Calculated properties

| Formula | Symmetry | Functional | Magnetization M [μB/atom] |
|---|---|---|---|
| tetragonal KRh2P2 | I4/mmm | DFT (PBEsol) | 0.00 |
| MgAlSiN3 | P21 | DFT (PBEsol) | 0.00 |
| monoclinic In2ZrS4Cl2 | C2/m | r2SCAN+rVV10 | 0.00 |
| Rb2C3O3 | P-62m | DFT (r2SCAN) | 0.00 |